DFT results

At the HISS level, ZrMo2O8 [C2/c] (+2% uniaxial strain along [100], other dimensions held) shows a theoretical smallest direct gap of 5.109 eV.
At the HISS+SOC level, Ba₃Hf₂ZrO₉ [Cmmm, no. 65] shows a theoretical band gap of 5.76 eV.